Computed values

We ran r2SCAN-D4//ωB97X-D3(BJ) on gaseous IrH(OH)Cl3 (remark: strong spin-orbit coupling is left out) and found that its energy of the singlet relative to the triplet is 36.6 kJ/mol.